Simulation summary

With RPBE//r²SCAN+rVV10, we obtain for the etch step (*O)SiF3 + NH3(g) → *OH + SiF3(NH2)(g) (NH3 breaking the last Si-O back bond; once the site has reacted with 1 HF) on hydroxylated (0001) surface of α-quartz SiO2 with 9.7 geminal Si-OH groups per nm² (1.44 nm² cell) (remark: r2SCAN+rVV10 missed its lab check on barriers; a higher saddle may lie on the way) a barrier height ΔE‡ above the adsorbed pre-reaction complex of 1.11 eV, a transition-state energy relative to the separated reactants of 0.60 eV and an activation energy Ea of the reverse reaction from an intermediate of 0.68 eV.
Calculations on the reaction SiCl2* → SiCl* + Cl* (decomposition of an adsorbed fragment; the group's Cl moves to a surface Si atom that is two bonds from its site) bridging the two atoms of one dimer (Si and Si) on (001)-(2×1) surface of Si, clean away from the reaction site (2.36 nm² cell) with RPBE//r²SCAN+rVV10 (remark: r2SCAN+rVV10 missed its lab check on barriers; a state with two lone dangling bonds may have a lower, spin-polarized form) yield a forward activation energy of 0.62 eV and a reverse barrier of 0.54 eV.